Simulation summary

LDA on r²SCAN+rVV10 geometries predicts that a shorted capacitor of polar (Pca21) Hf0.5Zr0.5O2 (001) between W(110) electrodes (8 cation planes thick, ordered alloy, bcc W strained to fit the film, abrupt single-domain model, polarization counted from cubic fluorite, with Ta in place of all the outermost cations and 1/2 O added for each outermost cation at its top interface, at the bottom electrode) (remark: the same calculation in r2SCAN+rVV10 missed its lab check; includes any change in the interface's bonding) has a Φ$_{n}$(P away from electrode) − Φ$_{n}$(P toward electrode) of -0.47 eV.
TASK on r²SCAN+rVV10 geometries gives the Ir(111)/Pca2_1-Hf$_{0.5}$Zr$_{0.5}$O$_{2}$(111)/Ir(111) junction in short circuit (6 cation planes thick, ordered alloy, fcc Ir strained to fit the film, abrupt single-domain model, polarization counted from cubic fluorite, with 1/2 N added for each outermost cation at its top interface, at the top electrode) (remark: the same calculation in r2SCAN+rVV10 missed its lab check; includes any change in the interface's bonding) a Φ$_{n}$(P away from electrode) − Φ$_{n}$(P toward electrode) of 0.60 eV.